Crystal	Space group	measured	Method	Remark	ΔH_f [eV atom⁻¹]
Mg3Pt3Ge	R-3m	-	PET-MAD-S 1.6 (machine-learned potential)	-	-0.70
triclinic ZnPSe2S	#2	-	PBEsol+D3(BJ)	-	-0.34
SrMgZn2Ga	Imm2	-	PBEsol	-	-0.26
orthorhombic BaYAgSTeSe	#36	-	PBEsol	-	-1.53
monoclinic Sr2HgO2Br2	#12	-	r²SCAN+D3(BJ)	-	-2.28
rhombohedral WMoSi3C5	#160	-	LDA	doubtful: it includes the strain energy of another functional's geometry	0.22
orthorhombic KZrF5	#71	-	SG4	-	-3.45
rhombohedral In6NP4As	#146	-	SevenNet-l3i5+D3(BJ) (machine-learned potential)	-	-0.10
orthorhombic Y5SbP4	#71	-	PBEsol	-	-1.55
orthorhombic TiW2	#67	-	HSE06	doubtful: it includes the strain energy of another functional's geometry	0.05
monoclinic MgSiO3	#11	MgSiO3 (enstatite, Pbca): formation enthalpy -1548.9 kJ/mol (298 K)	r²SCAN+rVV10	-	-3.09
trigonal MoAlN2	#156	-	PET-MAD-S 1.6 (machine-learned potential)	-	-0.84